Computed values

According to r2SCAN, the (113) WMoB surface [Fmmm] has a surface energy per unit area of 3.20 J/m2.